We ran r2SCAN on SrRh3B2 [P6/mmm] and found that its bulk modulus B0 is 197 GPa.
We ran r2SCAN on Al5PdIrSr [No. 44] and found that its bulk modulus B0 is 80 GPa.
We ran r2SCAN+U on CoSmB5O10 [No. 14] and found that its bulk modulus B0 is 165 GPa.
We ran r2SCAN on PtSr2O4 [No. 142] and found that its bulk modulus B0 is 136 GPa.
We ran r2SCAN on β-AlCaF5 and found that its bulk modulus B0 is 69 GPa.
When Sc5Ag4Ga [P4/mmm] is calculated with r2SCAN, the bulk modulus B0 is 88 GPa.
When ordered W0.25Mo0.75B [No. 38] is calculated with r2SCAN, the bulk modulus B0 is 333 GPa.
We ran r2SCAN on AuNi4Sc5 [No. 123] and found that its bulk modulus B0 is 117 GPa.
When Pd3Zr [No. 221] is calculated with r2SCAN, the bulk modulus B0 is 187 GPa.
When ZnIr2Mg3Y3 [No. 189] is calculated with r2SCAN, the bulk modulus B0 is 84 GPa.
We ran r2SCAN+rVV10 on C8H13I2NO [P21] and found that its bulk modulus B0 is 11 GPa.
When Mo2YKO8 [No. 60] is calculated with r2SCAN, the bulk modulus B0 is 35 GPa.
We ran r2SCAN on CrMg2CaN4 [No. 31] and found that its bulk modulus B0 is 120 GPa.
When Al4SrSe7 [No. 31] is calculated with r2SCAN+rVV10, the bulk modulus B0 is 23 GPa.
We ran r2SCAN on SnP4 [No. 14] and found that its bulk modulus B0 is 37 GPa.
When CuAlSnSe4 [I-4] is calculated with r2SCAN+rVV10, the bulk modulus B0 is 42 GPa.